Computed values

[HSE06 on r2SCAN geometries] low-density amorphous InGaZnO4 (5.53 g/cm³), O atom (bonded to 2 Ga and 1 Zn at 1.84 to 2.22 Å), quenched, defect-free, sample ID 1 (remark: such values missed their lab check; a learned potential made the glass): oxygen-17 quadrupolar coupling C_Q = 5.16 MHz